Computed values

| Crystal | Symmetry | Method | Remark | Energy of formation [eV per atom] |
|---|---|---|---|---|
| KCsAl2Si2 | P4mm | r²SCAN+rVV10 | doubtful: it includes the strain energy of another functional's geometry | -0.1 |